crystal & system & method & largest displacement in the slab (as the SiF3 comes clear) [Å] \\
\hline
(100) face of silicon, 2×1 reconstructed and covered with one hydrogen per dimer atom, after gaining 3.4 HF units per square nanometer & recoil ejection of SiF3 from the surface, recoil: 4.776 eV to whole SiF3, direction: outward normal, surface attachment: 1 Si-Si bond, depth of group's Si below highest atom: 1.08 Å, cell: 1.18 nm², temperature: 0 K, one trajectory & r2SCAN molecular dynamics & 0.96 \\